At the PBEsol ΔSCF on r2SCAN+rVV10 geometries level, a surface Co atom (bonded to 9 Co, and to Se of the adsorbate; 0.1 Å above the adsorbate-free surface's top heavy atom; one of 3 alike) beside reacted H2Se (split into Se (on Co) and 2 × H (on Co)) on bare Co(0001) (coverage 1.19 per nm²) (remark: its lab check passed, but had no case like this; other products may be lower; about the mean of a spin-split line) shows a ΔE_B(Co 2p3/2) relative to the substrate line of -0.14 eV.